Simulation summary

Formula; Space group; Method; Result
CMoSZr; P-6m2; AM05; DOS within ~0.4 eV of EF 0.522 states/eV per atom
CsO6S2; Fd-3m; r2SCAN meta-GGA; DOS within ~0.4 eV of EF 0.052 states/eV per atom
ordered W0.25Mo0.75Te2; Pm; DFT-LDA; DOS within ~0.4 eV of EF 0.345 states/eV per atom
Cu6FeGeS8; F-43m; r2SCAN meta-GGA; "DOS within ~0.4 eV of EF 0.426 states/eV per atom; degree of spin polarisation around EF 28.78 %; largest on-site spin moment 3.176 μB"